Calculated properties

Task: estimate the PET-OMAD-S (machine-learned potential) result for MgZnSiAl2 (I4mm).
Answer: K0 68 GPa

Task: estimate the MACE-MPA-0 (machine-learned potential) result for Ta2TiSiC4 (P3m1) (P3m1 configuration, 30% heteroatomic pairs).
Answer: K0 173 GPa

Task: estimate the SevenNet-0 (machine-learned potential) result for CdOsBr6 (R-3).
Answer: K0 15 GPa

Q: What does r²SCAN give for Hf4Pt3Au (Pm)?
A: The K0 is 182 GPa.

Task: estimate the PET-OMAD-S (machine-learned potential) result for Mo2V2C3 (R3m).
Answer: K0 275 GPa

Task: estimate the r²SCAN result for BeNa2GeO4 (I-4).
Answer: K0 91 GPa

Q: What does PET-OMAD-S (machine-learned potential) give for LiBa2AuAs2 (P-6m2)?
A: The K0 is 46 GPa.

Q: What does SevenNet-0 (machine-learned potential) give for NaReF6 (Fm-3m)?
A: The K0 is 26 GPa.

Q: What does PET-OMat-S (machine-learned potential) give for TaNb2Mo3 (I4/mmm) (I4/mmm configuration, 67% heteroatomic pairs)?
A: The K0 is 215 GPa.

Q: What does HISS give for EuPt (P63/mmc)?
A: The K0 is 63 GPa.

Task: estimate the PET-OMat-S (machine-learned potential) result for Zr5Mo2 (I4/mmm).
Answer: K0 107 GPa

Task: estimate the EAM (force field) result for W3Co4Ag (P3m1).
Answer: K0 154 GPa

Task: estimate the r²SCAN result for RhNi3 (Pmmn).
Answer: K0 228 GPa

Q: What does PET-OMat-S (machine-learned potential) give for CaZn7O12 (Im-3)?
A: The K0 is 108 GPa.

Task: estimate the rVV10 result for C12H8N2S4 (P-1).
Answer: K0 19 GPa

Q: What does r²SCAN give for TiWCo9Cu (R3m) (remark: doubtful)?
A: The K0 is 220 GPa.

Task: estimate the MACE-MPA-0 (machine-learned potential) result for Zr3NbGa2C2 (P-3m1) (P-3m1 configuration, 17% heteroatomic pairs).
Answer: K0 126 GPa

Task: estimate the r²SCAN result for Ca2BO3F (R-3c).
Answer: K0 56 GPa

Task: estimate the PBEsol result for ZrTiMo2Si2 (Pmn21).
Answer: K0 194 GPa

Task: estimate the LDA result for Rb2HCl (P4/mmm).
Answer: K0 18 GPa

Q: What does PBEsol give for Sn2PbCdS4 (Cmmm)?
A: The K0 is 65 GPa.

Q: What does PBEsol give for RuAu7 (I4/mmm)?
A: The K0 is 180 GPa.

Task: estimate the HSE06 result for Mg2Ir3Ga (R-3m).
Answer: K0 179 GPa

Q: What does MACE-MPA-0 (machine-learned potential) give for Sn4SSe2Te (P4/mmm)?
A: The K0 is 46 GPa.